Simulation summary

[optB86b-vdW on r2SCAN geometries] Mo3Si (Pm-3n, #223), Ca diffusion by exchange with a vacancy, substitutional on the Mo site, paired with V_Mo (remark: not checked against measurements): solute–vacancy binding enthalpy at 0 K (positive when the pair is bound) = 1.50 eV
[r2SCAN+rVV10] α-cristobalite SiO2(101) surface with 4.9 single silanol groups per nm², loss peak (mostly the antisymmetric C-H stretch of CH3 bonded to Si) in the infrared difference spectrum (after less before, reacting groups only, field normal to the surface, 20 cm-1 line width) of the step O-SiMe3* + ZnEt2 → O-ZnEt* + SiMe3Et (earlier: SiMe3(NMe2) binds at O-H and loses NMe2 as HNMe2), cell covering 1.6 square nanometres (remark: not checked against measurements; the product may have lower forms): loss of infrared intensity per cell, expressed as that of a single line of equal height = 16 km/mol
[r2SCAN+rVV10] bare monoclinic ZrO2(-111), band of the skeletal bend at N bonded to two C and two Zr (mixed with the rock of CH3 bonded to N; the higher in wavenumber of 2 such; one mode per cell) at the reacting site after the step SiMe3(NMe2) → SiMe3* + NMe2*, 1.3 nm² cell (remark: the product may have lower forms): fraction of the band's vibrational character from the assigned motion = 59 %
[LAK on r2SCAN geometries] amorphous multicomponent oxide with In, Ga and Zn cations in a mole ratio of 2:3:1, In atom (neighbours O at 2.06, 2.17, 2.25 and 2.25 Å; nearest metal Zn at 2.94 Å; 3.85 Å from the defect) with the most spin in its sphere at an O vacancy with one H 6.0 Å away (charge 0; as H on metal; the missing O was bonded to 1 In and 2 Ga; the metals nearest to the vacant site are In at 2.0 Å, Zn at 2.2 Å, Ga at 2.5 Å, Ga at 3.0 Å and In at 3.1 Å) (remark: a learned potential made the glass; this form is never the stable one in HSE06): s contribution to the local spin moment in the PAW sphere = 0.145 electrons, p contribution to the atom's net spin in its projector augmented-wave (PAW) sphere = 0.092 electrons, nd↑ − nd↓ in the atom's PAW sphere = 0.006 electrons
[HSE06] Ga dangling bond (backed by three N) after O addition, near the interface of Si3N4 on the polar faces of GaN, depth 0.6 Å in the GaN, Ga-polar (0001) face against Si3N4, interface 1 (remark: one site in one model; the passivant also bonds to other atoms; the defect moves or rebonds away from this site): spin-only total magnetic moment of the supercell, charge state -1 = 0.00 μ_B, shortest bond distance from the O atom, to a neighbouring Si, charge state -1 = 1.602 Å, IAO charge on the oxygen atom (q = -1) = -0.89 e
[HSE06] a-HfO2 on a-Al2O3, O atom (bonded to 3 Hf at 2.03 to 2.12 Å; 2.8 Å from the defect's centre; 5.8 Å into the amorphous HfO2 from the other interface) at interstitial H (charge -1; 4.2 Å into the amorphous HfO2 from the interface) in a stack (remark: one small model of the interface; includes a wider rearrangement of the stack): O IAO charge (ground state) = -0.77 e
[HSE06 on r2SCAN geometries] amorphous In-Ga oxide (In:Ga = 2:1), O atom (bonded to 4 In; to 3 In and 1 Ga without the defect; 3.94 Å from the defect) at interstitial H (charge -1; as a hydroxyl; nearest metals In at 2.5 Å, Ga at 2.7 Å, In at 2.8 Å, In at 2.8 Å and Ga at 2.9 Å) (remark: such values missed their lab check; a learned potential made the glass; it may ionize in a larger cell; metals trap two of the electrons, and in HSE06 such forms are almost never as stable as charge +1; includes a lasting rearrangement of the glass): ¹⁷O C_Q = 1.86 MHz
[r2SCAN+rVV10] ScF3(100) at its sixfold site, reaction Sc(TMEDA)* + 3 F* → Sc vacancy + ScF3(TMEDA)(g) (TMEDA = tetramethylethylenediamine) at a top Sc atom (originally bonded to 6 F), 1.62 nm² cell (remark: not checked against measurements; includes a rearrangement of the surface; the vacancy's form may be peculiar to r2SCAN+rVV10): etch product desorption energy = 4.80 eV
[ωB97X-D3(BJ)] gas-phase reaction Rh(NH2)3F3 + NH3 → Rh(NH2)4F2 + HF: length of the hydrogen–nitrogen bond that reacts in the second reactant = 1.01 Å, Mayer bond order of the reacting H-N bond in the second reactant = 1.00
[rev-vdW-DF2] dissociation of adsorbed SiHI2 into adsorbed SiI2 and H on Si/Ti-terminated C54 TiSi2(131) (a < b < c setting) (remark: not checked against measurements): surface reaction energy ΔE, each adsorbate in its own cell = 0.50 eV
[RPBE at r2SCAN's lattice] wurtzite AlN (P63mc), P on Al's site, charge +2, C3v symmetry, atom: the defect's P, with 4 N as neighbours: ωE (stiffest axis, all other atoms clamped) = 583 cm⁻¹
[r2SCAN-D4/SMD//B3LYP-D4 with 12 explicit outer waters] the aqueous equilibrium [TaO(C2H4NO2)2(OH)(H2O)] ⇌ [TaO(C2H4NO2)2(OH)2]⁻ + H⁺, ligand, in any protonation state: glycinate (remark: the same calculation in ωB97M-V/SMD missed its lab check; the method's mean absolute error on like measurements is 2.6 log units): pKa (25 °C) = 3.7